Calculated properties

At the PBEsol level, Si diffusing along the Σ11 (113)[1-10] STGB of fcc Al (remark: the same calculation in r2SCAN missed its lab check) shows a migration barrier of the pair of substitutional Si and a vacancy on Al sites (along [1-10]) of 0.29 eV, a migration barrier of the pair of substitutional Si and a vacancy on Al sites (along [33-2]) of 0.62 eV, a migration barrier of the Si interstitial or interstitialcy (along [1-10]) of 0.61 eV and a migration barrier of the Si interstitial or interstitialcy (along [33-2]) of 0.78 eV.